| compound | symmetry | case | functional | remark | result |
|---|---|---|---|---|---|
| bixbyite In2O3 | Ia-3 | Ru on In's site, charge +1, spin 1, on the In site with 6 O at a mean 2.18 Å, about Ci symmetry, nucleus: O with 1 Ru at 2.05 Å and 3 In at 2.19 to 2.25 Å, 2.05 Å from the atom with the most spin, mean of 2 alike | r2SCAN on HSE06 geometries | in a test radical the isotropic part was over 25% off the all-electron value | isotropic ¹⁷O hyperfine coupling a -1.69 MHz; axial ¹⁷O hyperfine coupling b (A∥ = a + 2b) -2.70 MHz |
| rutile titanium(IV) oxide | - | Ti-site Ru (Ru_{Ti}), charge +1, spin 3/2, about D2h symmetry, nucleus: O with 1 Ru at 1.93 Å and 2 Ti at 2.00 to 2.02 Å, 1.93 Å from the atom with the most spin, mean of 4 alike | DD-PBE0 on HSE06 geometries | - | isotropic ¹⁷O hyperfine coupling a -2.64 MHz; axial ¹⁷O hyperfine coupling b (A∥ = a + 2b) 4.89 MHz; quadrupole coupling eQVzz/h of ¹⁷O -3.34 MHz; net spin on the atom (in its Voronoi cell) 0.164 electrons |
| α-aluminum(III) oxide | #167 | pair made of O-site Cl and Al-site Y (Cl_{O}–Y_{Al}), charge 0, spin 1/2, about C1 symmetry, nucleus: O with 3 Al at 1.83 to 1.97 Å and 1 Y at 2.35 Å, 2.35 Å from the atom with the most spin | DD-PBE0 on HSE06 geometries | this charge is never the stable one | isotropic ¹⁷O hyperfine coupling a -10.9 MHz; axial ¹⁷O hyperfine coupling b (A∥ = a + 2b) -2.26 MHz; quadrupole coupling eQVzz/h of ¹⁷O 2.98 MHz; net spin on the atom (in its Voronoi cell) 0.038 electrons |
| monoclinic ZrO2 | P21/c | Mg on Zr's site next to Y on Zr's site, charge 0, spin 1/2, about C1 symmetry, nucleus: O with 1 O at 1.32 Å, 1 Mg at 2.30 Å and 1 Zr at 2.32 Å, with the most spin | DFT-HSE06 | - | isotropic ¹⁷O hyperfine coupling a -41.7 MHz; axial ¹⁷O hyperfine coupling b (A∥ = a + 2b) -82.5 MHz; net spin on the atom (in its Voronoi cell) 0.462 electrons; net s spin on the atom (in its PAW sphere) 0.008 electrons; net p spin on the atom (in its PAW sphere) 0.389 electrons |